In2GaP3 (P21), neutral P vacancy (next to 1 Ga and 3 In), 24-atom cell, from the pure elements by PBEsol+D3(BJ) (remark: doubtful: it includes the strain energy of another functional's geometry) → formation enthalpy 2.65 eV
RbZnP (P63/mmc) by r²SCAN+D4 → calculated minimum direct band gap 1.140 eV